DFT results

| formula | case | functional | remark | binding energy to the surface (negative if bound) [eV] |
|---|---|---|---|---|
| In(NMe2)3 adsorbed on bare amorphous InGaZnO4 | coverage 0.86 per nm², intact | RPBE-D3//r2SCAN+rVV10 | not checked against measurements; one small patch, and a learned potential made the glass; counts from the monomer, though the vapour can be largely dimers | -3.73 |